DFT results

An isolated sheet of NbSnS4 was studied in RPBE, where its E_vac − E_F equals 5.66 eV.

Within HSE03, an isolated sheet of MnTe (at the lattice parameters of CuTe) (remark: doubtful: this k-mesh is coarse for a metal) is found to have an E_vac − E_F of 4.26 eV.